Calculated properties

Task: estimate the HSE06 on r2SCAN geometries result for a Ga atom (bonded to 4 O; 4.00 Å from the defect) at an O vacancy (charge 0; the missing O was bonded to 3 In and 1 Ga; nearest metals In at 1.3 Å, Ga at 2.0 Å, In at 2.4 Å, In at 2.5 Å and Zn at 3.1 Å) in In-Ga-Zn oxide (amorphous, 1:2:1 metal atomic ratio) (remark: such values missed their lab check; a learned potential made the glass).
Answer: ⁷¹Ga quadrupolar coupling constant C_Q -26.4 MHz

Task: estimate the LAK on r2SCAN geometries result for a Ga atom (bonded to 5 O at 1.87 to 2.04 Å) in In-Ga-Zn oxide (amorphous, 2:1:2 metal atomic ratio) (defect-free quenched configuration #2) (remark: such values missed their lab check; a learned potential made the glass).
Answer: ⁷¹Ga quadrupolar coupling constant C_Q 13.2 MHz

Q: What does HSE06 on r2SCAN geometries give for a Ga atom (bonded to 5 O; 3.64 Å from the defect) at an O vacancy (charge +2; the missing O was bonded to 2 In and 2 Zn; nearest metals Zn at 1.6 Å, Zn at 1.9 Å, In at 2.5 Å, In at 2.6 Å and Ga at 3.0 Å) in a-InGaZnO4 cooled at a rate of 270 × 10¹² K/s (remark: such values missed their lab check; a learned potential made the glass; includes a lasting rearrangement of the glass)?
A: The ⁷¹Ga quadrupolar coupling constant C_Q is -15.5 MHz.

Task: estimate the HSE06 on r2SCAN geometries result for a Ga atom (bonded to 4 O; 2.74 Å from the defect) at an O vacancy (charge +2; the missing O was bonded to 1 In, 1 Ga and 1 Zn; nearest metals In at 2.3 Å, Zn at 2.5 Å, Ga at 2.7 Å, In at 3.4 Å and In at 3.5 Å) in In-Ga-Zn oxide (amorphous, 1:1:4 metal atomic ratio) (remark: such values missed their lab check; a learned potential made the glass).
Answer: ⁷¹Ga quadrupolar coupling constant C_Q -20.7 MHz

Task: estimate the HSE06 on r2SCAN geometries result for a Ga atom (bonded to 5 O at 1.89 to 2.16 Å) in amorphous ternary oxide containing gallium and zinc in a mole ratio of 5 to 1 (defect-free quenched configuration #2) (remark: such values missed their lab check; a learned potential made the glass).
Answer: ⁷¹Ga quadrupolar coupling constant C_Q -12.2 MHz

Q: What does HSE06 on r2SCAN geometries give for a Ga atom (bonded to 4 O; 3.04 Å from the defect) at an O vacancy (charge +2; the missing O was bonded to 1 In, 2 Ga and 1 Zn; nearest metals Ga at 2.1 Å, Ga at 2.2 Å, In at 2.7 Å, Ga at 3.0 Å and Zn at 3.1 Å) in In-Ga-Zn oxide (amorphous, 2:1:1 metal atomic ratio) (remark: such values missed their lab check; a learned potential made the glass; includes a lasting rearrangement of the glass)?
A: The ⁷¹Ga quadrupolar coupling constant C_Q is 23.0 MHz.

Q: What does HSE06 on r2SCAN geometries give for a Ga atom (bonded to 4 O; 2.29 Å from the defect) at an O vacancy (charge +2; the missing O was bonded to 1 In, 2 Ga and 1 Zn; nearest metals Zn at 2.0 Å, In at 2.1 Å, Ga at 2.2 Å, Ga at 2.3 Å and In at 3.7 Å) in In-Ga-Zn oxide (amorphous, 3:1:2 metal atomic ratio) (remark: such values missed their lab check; a learned potential made the glass; includes a lasting rearrangement of the glass)?
A: The ⁷¹Ga quadrupolar coupling constant C_Q is 30.7 MHz.

Q: What does HSE06 on r2SCAN geometries give for a Ga atom (bonded to 4 O and 1 H; to 5 O without the defect; 1.93 Å from the defect) at an O vacancy holding one H (charge -1; as H on metal; the missing O was bonded to 3 Ga; nearest metals Ga at 1.3 Å, Ga at 1.6 Å, Ga at 2.6 Å, Ga at 3.5 Å and Ga at 3.5 Å) in amorphous Ga2O3 (remark: such values missed their lab check; a learned potential made the glass; metals trap two of the electrons, and in HSE06 such forms are almost never as stable as charge +1)?
A: The ⁷¹Ga quadrupolar coupling constant C_Q is -21.4 MHz.